First-principles data

rhombohedral Y-Co-Al compound Y2Co15Al2 [No. 166] | r²SCAN | Y 4d PDOS per atom integrated over occupied states: 2.3 | mean energy of the filled yttrium 4d states measured from the Fermi level: -2.64 eV | Co 3d PDOS per atom integrated over occupied states: 7.8 | mean energy of the filled cobalt 3d states measured from the Fermi level: -2.68 eV | Al 3p PDOS per atom integrated over occupied states: 2.6 | mean energy of the filled aluminum 3p states measured from the Fermi level: -4.37 eV
monoclinic AgCuSb2Se4 [No. 5] | r2SCAN+rVV10 | Ag 4d PDOS per atom integrated over occupied states: 9.8 | mean energy of the filled silver 4d states measured from the Fermi level: -4.30 eV | Cu 3d PDOS per atom integrated over occupied states: 9.8 | mean energy of the filled copper 3d states measured from the Fermi level: -2.22 eV | Sb 5s PDOS per atom integrated over occupied states: 1.9 | mean energy of the filled antimony 5s states measured from the Fermi level: -9.14 eV
orthorhombic Ca-Ag-Zn compound Ca3Ag2Zn9 [No. 71] | r²SCAN | Ag 4d PDOS per atom integrated over occupied states: 9.9 | mean energy of the filled silver 4d states measured from the Fermi level: -5.14 eV | Zn 3d PDOS per atom integrated over occupied states: 10 | mean energy of the filled zinc 3d states measured from the Fermi level: -7.48 eV
trigonal Mg-Pd-In compound Mg2Pd3In [No. 164] | r²SCAN | Pd 4d PDOS per atom integrated over occupied states: 9.5 | mean energy of the filled palladium 4d states measured from the Fermi level: -3.22 eV | In 5s PDOS per atom integrated over occupied states: 1.2 | mean energy of the filled indium 5s states measured from the Fermi level: -6.42 eV | In 5p PDOS per atom integrated over occupied states: 2.6 | mean energy of the filled indium 5p states measured from the Fermi level: -3.27 eV
monoclinic calcium iron tantalum oxide Ca2FeTa2O8 [No. 15] | r2SCAN+U | Fe 3d PDOS per atom integrated over occupied states: 6.1 | DOS-weighted average of E − E_VBM over occupied Fe 3d states: -3.28 eV | Ta 5d PDOS per atom integrated over occupied states: 2.4 | DOS-weighted average of E − E_VBM over occupied Ta 5d states: -5.04 eV | O 2p PDOS per atom integrated over occupied states: 5.1 | DOS-weighted average of E − E_VBM over occupied O 2p states: -3.69 eV
tetragonal Rh-Ir compound Rh4Ir5 [No. 139] | r²SCAN | Rh 4d PDOS per atom integrated over occupied states: 8.2 | mean energy of the filled rhodium 4d states measured from the Fermi level: -3.35 eV | Ir 5d PDOS per atom integrated over occupied states: 7.8 | mean energy of the filled iridium 5d states measured from the Fermi level: -3.87 eV
rhombohedral barium hafnium oxide Ba2Hf7O16 [No. 148] | r²SCAN | Ba 5p PDOS per atom integrated over occupied states: 5.9 | DOS-weighted average of E − E_VBM over occupied Ba 5p states: -9.86 eV | Hf 5d PDOS per atom integrated over occupied states: 1.7 | DOS-weighted average of E − E_VBM over occupied Hf 5d states: -2.98 eV | O 2p PDOS per atom integrated over occupied states: 5.0 | DOS-weighted average of E − E_VBM over occupied O 2p states: -1.98 eV
tetragonal cesium osmium oxide CsOsO4 [No. 88] | r²SCAN | Cs 5p PDOS per atom integrated over occupied states: 6.0 | DOS-weighted average of E − E_VBM over occupied Cs 5p states: -7.99 eV | Os 5d PDOS per atom integrated over occupied states: 4.8 | DOS-weighted average of E − E_VBM over occupied Os 5d states: -7.21 eV | O 2p PDOS per atom integrated over occupied states: 4.7 | DOS-weighted average of E − E_VBM over occupied O 2p states: -4.75 eV
orthorhombic Ti-Co-Pd compound Ti5Co6Pd [No. 65] | r²SCAN | Ti 3d PDOS per atom integrated over occupied states: 3.0 | mean energy of the filled titanium 3d states measured from the Fermi level: -2.32 eV | Co 3d PDOS per atom integrated over occupied states: 7.8 | mean energy of the filled cobalt 3d states measured from the Fermi level: -2.48 eV | Pd 4d PDOS per atom integrated over occupied states: 9.3 | mean energy of the filled palladium 4d states measured from the Fermi level: -3.63 eV
monoclinic Sc-Zr-Fe compound Sc2Zr3Fe2 [No. 12] | r²SCAN | Sc 3d PDOS per atom integrated over occupied states: 1.8 | mean energy of the filled scandium 3d states measured from the Fermi level: -1.37 eV | Zr 4d PDOS per atom integrated over occupied states: 3.2 | mean energy of the filled zirconium 4d states measured from the Fermi level: -1.73 eV | Fe 3d PDOS per atom integrated over occupied states: 6.9 | mean energy of the filled iron 3d states measured from the Fermi level: -1.87 eV
Ti3Zn4Ga2 [C2/m] | r²SCAN | Ti 3d PDOS per atom integrated over occupied states: 3.1 | mean energy of the filled titanium 3d states measured from the Fermi level: -1.47 eV | Zn 3d PDOS per atom integrated over occupied states: 9.9 | mean energy of the filled zinc 3d states measured from the Fermi level: -7.59 eV | Ga 4s PDOS per atom integrated over occupied states: 1.4 | mean energy of the filled gallium 4s states measured from the Fermi level: -7.18 eV
monoclinic Mg-In-Ga compound Mg3In2Ga2 [No. 12] | r²SCAN | Ga 4p PDOS per atom integrated over occupied states: 2.6 | mean energy of the filled gallium 4p states measured from the Fermi level: -3.11 eV
La3Rh2Ag2Ge4 [Immm] | r²SCAN | Ag 4d PDOS per atom integrated over occupied states: 9.7 | mean energy of the filled silver 4d states measured from the Fermi level: -5.59 eV | Ge 4s PDOS per atom integrated over occupied states: 1.4 | mean energy of the filled germanium 4s states measured from the Fermi level: -8.98 eV | Ge 4p PDOS per atom integrated over occupied states: 2.9 | mean energy of the filled germanium 4p states measured from the Fermi level: -2.88 eV
BaCaAu2Sn2 [P-3m1] | r²SCAN | Sn 5p PDOS per atom integrated over occupied states: 3.6 | mean energy of the filled tin 5p states measured from the Fermi level: -2.29 eV
cubic lanthanum tungsten oxide LaW4O12 [No. 229] | r2SCAN+U | La 5d PDOS per atom integrated over occupied states: 1.0 | mean energy of the filled lanthanum 5d states measured from the Fermi level: -6.03 eV | La 4f PDOS per atom integrated over occupied states: 0.3 | mean energy of the filled lanthanum 4f states measured from the Fermi level: -4.32 eV | W 5d PDOS per atom integrated over occupied states: 3.2 | mean energy of the filled tungsten 5d states measured from the Fermi level: -6.11 eV
LiSrTeBr [R-3m] | r2SCAN+rVV10 | Te 5s PDOS per atom integrated over occupied states: 1.8 | DOS-weighted average of E − E_VBM over occupied Te 5s states: -9.56 eV | Te 5p PDOS per atom integrated over occupied states: 5.4 | DOS-weighted average of E − E_VBM over occupied Te 5p states: -1.08 eV | Br 4p PDOS per atom integrated over occupied states: 5.7 | DOS-weighted average of E − E_VBM over occupied Br 4p states: -2.76 eV